Calculated properties

1. underdense amorphous InGaZnO4 of density 4.75 g/cm³, O atom (bonded to 2 In and 1 Ga; 2.91 Å from the defect) at an O vacancy holding one H (charge +1; as H on metal; the missing O was bonded to 2 Ga and 1 Zn; nearest metals Ga at 1.7 Å, Ga at 1.9 Å, Zn at 2.3 Å, Ga at 3.6 Å and In at 3.8 Å): DFT-r2SCAN (remark: not checked against measurements; a learned potential made the glass; without the cell's charged background, about 0.2 eV higher per unit of positive charge; with the core hole its sign may differ) initial-state oxygen 1s core-electron binding energy minus its mean value in the film without defects 0.33 eV, O 1s binding energy shift without final-state effects, relative to the same atom in the absence of the defect 0.19 eV